At the binary-encounter-Bethe (BEB) theory on G0W0 levels//ωB97X-D3(BJ) level, gaseous ZnCl2(OMe2) (name: dichloro(dimethyl ether)zinc) (remark: not checked against measurements) shows an incident electron energy at maximum ionization cross section of 80 eV.
At the collision-limit rate theory on r2SCAN-D4//ωB97X-D3(BJ) level, the protonolysis reaction ScBr₂I(g) + HI(g) → ScBrI₂(g) + HBr(g) (remark: the same calculation in ωB97M-V missed its lab check on rates; no saddle was found, and the real rate may be far lower) shows a base-10 logarithm of an upper limit to the limiting high-pressure rate constant k∞ in cm³ molecule⁻¹ s⁻¹ at 100 °C of -11.3, a base-10 logarithm of an upper limit to the limiting high-pressure rate constant k∞ in cm³ molecule⁻¹ s⁻¹ at 200 °C of -10.9, a base-10 logarithm of an upper limit to the limiting high-pressure rate constant k∞ in cm³ molecule⁻¹ s⁻¹ at 300 °C of -10.7 and a base-10 logarithm of an upper limit to the limiting high-pressure rate constant k∞ in cm³ molecule⁻¹ s⁻¹ at 400 °C of -10.5.
At the PBE0-D3(BJ)//ωB97X-D3(BJ) level, the post-reaction complex of the silylation WOF₄ + Si₂Cl₆ → WO(SiCl₃)F₃ + SiCl₃F in the gas phase (singlet) (remark: not checked against measurements) shows a ΔH_298 with respect to the isolated reactants of -22.6 kJ/mol.
According to rev-vdW-DF2, the surface reaction of adsorbed Si₃H₈ with adsorbed Br, giving adsorbed SiH₃SiH₂SiH₂ and HBr, on Si-terminated tetragonal WSi₂(112) carrying 6.4 pre-adsorbed Br per nm² (1.24 nm² cell) (remark: this method missed its lab check on clean surfaces' barriers; the surface itself rearranges; the layer rearranges into a higher form than its reference, and a lower one may exist; the layer has a lower arrangement that the search missed; the barrier may be too high, as the path starts above the reactants' lowest state) has an activation barrier with respect to the separately adsorbed reactants of 2.25 eV.
According to HSE06 (partly with r2SCAN force constants) + T-matrix and Boltzmann transport, a substitutional Cu impurity at the B site in c-BP (1×10²⁰ cm⁻³ of defects in the -2 charge state, neglecting phonon-carrier scattering) (remark: the same calculation in r2SCAN missed its lab check on dopants that give free carriers; from a small supercell, whose images affect the defect strongly) has a lattice thermal conductivity κL at 200 K of 266 W m⁻¹ K⁻¹, a lattice thermal conductivity κL at 400 K of 130 W m⁻¹ K⁻¹ and a lattice thermal conductivity κL at 600 K of 93.7 W m⁻¹ K⁻¹.
According to ωB97M-V/C-PCM//B3LYP-D4, aqueous-phase Si–N bond cleavage by H2O in the silicon nitride model cluster SiF₃-NHSiH₃ (6 further explicit waters, in pure water, associative path) (remark: this method missed its lab check; rough, as its top isn't a saddle; ωB97M-V's Si-N barriers are far below those from measured etch rates) has an effective activation Gibbs energy at 25 °C (maximum rise above the lowest preceding minimum, reactants included) of 31.9 kJ/mol and a log10 of the per-bond transition state theory rate in s⁻¹ at 25 °C in pure H2O of 7.2.
At the r2SCAN+rVV10 level, the etch step (*Ge)2(*GeH)Ge(OH) + HCl(g) → (*Ge)2GeCl(OH) + *GeH2 (HCl breaking the Ge-Ge dimer bond) on Ge(100)-(2×1), with one OH and one H on each dimer, and every OH on the same side of the row (at the Ge that starts bonded to O at 1.80, Ge at 2.44, Ge at 2.45 and Ge at 2.51 Å, whose 2.51 Å bond breaks, 1.28 nm² cell) shows a ZPE correction to ETS (referenced to the separated reactants) of -0.02 eV and a zero-point energy correction to the reaction energy relative to the separated reactants of 0.05 eV.
At the r2SCAN on r2SCAN+rVV10 geometries level, a C atom (bonded to 2 F and 2 C; one of 4 alike) of intact adsorbed octafluorocyclobutane on clean anatase TiO₂(101) (coverage 0.86 per nm²) shows a Bader effective charge of carbon in the ground state of 1.33 e, a Q_Bader of C (final state, incl. core-hole charge) of 0.42 e, a screening electrons gained by the adsorbate with the core hole (Bader count, which overstates charge transfer) of 0.04 and an initial-state C 1s CLS range over like atoms (max − min) of 0.24 eV.